crystal  theory  remark  segregation energy from the same defect in bulk CuAl2 (negative if bound) [eV]
diffusion of the pair of substitutional Sn and a vacancy on Cu sites along the (112)[1-10] symmetric tilt grain boundary in θ-CuAl2  RPBE  not checked against measurements; the defect's lowest form includes an antisite, and might come apart  -0.60